First-principles data

[PBEsol] GeSSe, nanosheet, -1% in-plane biaxial strain (remark: doubtful): work function = 5.8 eV